First-principles data

Within DFT (LDA), Ge2SeTe (Pmc2_1, #26) is found to have a directionally averaged hole effective mass (harmonic mean) of 0.413 m_e.
Within DFT-r2SCAN, Ba3AsPO2Se6 (P3m1) (remark: doubtful) is found to have a directionally averaged hole effective mass (harmonic mean) of 0.678 m_e.